Computed values

1. monoclinic HfO2, point defect Ir_Hf: r2SCAN with HSE06 band edges (remark: spin-orbit coupling matters here, and is left out; less sure for a partly filled d or f shell; the carriers may be the host's own; a charge may not be stable; the host's gap may be too narrow) transition level above valence band (+3/+2) 0.32 eV, transition level below conduction band (+3/+2) 5.36 eV
2. ordered Sc0.125Al0.875N [No. 8], point defect Ta_i, alloy with an ordered atomic arrangement: DD-RSH-CAM (remark: a lower state may be missing; spin-orbit coupling matters here, and is left out; less sure for a partly filled d or f shell; an unsure finite-size correction; this method missed its lab check) transition level above valence band (+5/+4) 1.90 eV, transition level below conduction band (+5/+4) 4.12 eV
3. diamond-cubic Ge, point defect W_Ge, lowest-energy configuration for each charge state: DD-r2SCAN (remark: the spin is unsure) transition level above valence band (0/-1) 0.67 eV, pressure coefficient of the transition level's height above the valence band (0/-1) -3 meV/GPa, pressure coefficient of the transition level's depth below the conduction band (0/-1) 52 meV/GPa
4. substitutional Re on the Mo site next to Se vacancy in freestanding 2H-MoSe2 monolayer: HSE06 (remark: such values missed their lab check) transition level above valence band (+1/0) 0.47 eV, transition level below conduction band (+1/0) 1.50 eV, transition level relative to the vacuum level (+1/0) -5.25 eV, transition level above valence band (0/-1) 1.47 eV, transition level below conduction band (0/-1) 0.50 eV, transition level relative to the vacuum level (0/-1) -4.25 eV
5. diamond cubic Si [No. 227], point defect Ta_i, spin magnetic moments of 3 and 2 μB in charge states +2 and +1, respectively: HSE06 (remark: the spin is unsure) transition level above valence band (+2/+1) 0.27 eV, transition level below conduction band (+2/+1) 0.87 eV; vs measured: Si (Fd-3m): defect level above the valence band 0.19 eV (for Ta, double donor, probably interstitial), defect level above the valence band 0.24 eV (for Ta, double donor, interstitial)
6. rhombohedral FOY [No. 166], point defect Si_i: r2SCAN with HSE06 band edges (remark: a lower state may be missing; the host's gap may be too narrow; the carriers probably lie mostly on the host's atoms) transition level above valence band (0/-2) 4.99 eV, transition level below conduction band (0/-2) 1.65 eV
7. interstitial Co in amorphous CaMgSi2O6, average of the lowest-energy sites of the cells: DD-PBE0 on r2SCAN geometries (remark: not checked against measurements; a learned potential made the glass; this method may prefer other sites) transition level above valence band (+1/0) 5.59 eV, transition level above valence band (0/-1) 6.36 eV
8. cubic In2O3, point defect Mo_In, In site type: 6 × O at mean 2.19 Å, spin polarization 1 μB at q = +2 and 2 μB at q = +1, metastable minimum used for q = +2: HISS (remark: this method missed its lab check) transition level above valence band (+2/+1) 2.39 eV, transition level below conduction band (+2/+1) 1.15 eV